First-principles data

Si(111), with one F on each top Si atom, etch step Cl2(g) → Cl (on a further Si) + Cl (on a further Si), with the surface's Si-Si and Si-Si parted, and Si-F formed (the first reaction of Cl2 near the Si-Si back bond of (*Si)SiF3; once the site has reacted with 2 F2), 1.15 nm² cell by r2SCAN+rVV10 (remark: an adsorbed atom starts beneath the surface) → TS bond distance of the Cl–Cl bond cleaved in the reaction 2.55 angstrom